First-principles data

When cubic intermetallic Mn3Ga (Pm-3n) is calculated with PW91 (remark: not the ground state; doubtful), the DOS near E_F (about ±0.2 eV) is 1.368 states/eV per atom, the spin polarization around the Fermi energy is 29.56 % and the maximum local spin moment is 0.332 μ_B. When Mn3Ga (D0_22, I4/mmm) is measured, the ordered moment is 3.29 μB (for Mn, 2b site, total magnitude, tilted 21 deg from c-axis, neutron diffraction).

When cubic perovskite strontium cobaltate (Pm-3m) is calculated with GGA-PBEsol, the DOS near E_F (about ±0.2 eV) is 0.661 states/eV per atom, the spin polarization around the Fermi energy is -74.80 % and the maximum local spin moment is 1.820 μ_B. In the lab, SrCoO3 (Pm-3m) shows an ordered moment of 2.1 μB (cubic perovskite, polycrystal, for Co, electrochemical synthesis).

When NbTi3Si2Ge2 (Pmm2) (+1.6% biaxial strain in the (001) plane) is calculated with r²SCAN, the DOS near E_F (about ±0.2 eV) is 0.461 states/eV per atom, the strain energy per atom is 6.845 meV per atom and the average in-plane stress (tensile positive) is 4.538 GPa.

When shandite Sn2Ni3S2 (+0.5% isotropic strain within the (10-10) plane) is calculated with GGA-PBEsol, the DOS near E_F (about ±0.2 eV) is 0.516 states/eV per atom, the strain energy per atom is 0.373 meV per atom and the average in-plane stress (tensile positive) is 0.775 GPa.

We ran vdW-DF-cx on monoclinic tantalum hafnium silicide (TaHfSi2) (P21/m) (in the ZrHfSi2 lattice) and found that its DOS near E_F (about ±0.2 eV) is 0.462 states/eV per atom.

We ran GGA-PBEsol on hexagonal Li6CTe (P-6m2) and found that its DOS near E_F (about ±0.2 eV) is 0.110 states/eV per atom.

When trigonal AlGaB2N4 (P3m1) (at a pressure of 4 GPa) is calculated with PBE+D3(BJ), the DOS near E_F (about ±0.2 eV) is 0.359 states/eV per atom.

We ran LDA (VWN) on orthorhombic titanium nickel silicide (TiNiSi4) (F222) (at a pressure of 20 GPa) and found that its DOS near E_F (about ±0.2 eV) is 0.540 states/eV per atom.

When trigonal intermetallic RhRu2Al3 (P-3m1) (in the RhNi2Al3 lattice) is calculated with GGA-PBE, the DOS near E_F (about ±0.2 eV) is 0.486 states/eV per atom, the direction-averaged ω_p is 5.891 eV, the in-plane Drude plasma frequency is 6.005 eV, the c-axis unscreened plasma energy is 5.656 eV, the ⟨ρλ⟩ (orientational average) is 9.882 10⁻¹⁶ Ω m² and the basal-plane ρλ is 10.03 10⁻¹⁶ Ω m².

When hexagonal Co3Ta3Ge2Si (P-6) is calculated with GGA-PBEsol, the DOS near E_F (about ±0.2 eV) is 0.799 states/eV per atom.

We ran GGA-PBEsol on Li2PdAl (F-43m) (remark: doubtful) and found that its DOS near E_F (about ±0.2 eV) is 0.366 states/eV per atom, its average electron speed at the Fermi level is 8.543 10⁵ m/s, its direction-averaged ω_p is 7.426 eV and its ⟨ρλ⟩ (orientational average) is 8.216 10⁻¹⁶ Ω m².

We ran GGA-PBEsol on orthorhombic HgZnAu2Ca3Sr3 (Amm2) (-1.2% isotropic strain within the (001) plane) (remark: doubtful) and found that its DOS near E_F (about ±0.2 eV) is 0.575 states/eV per atom.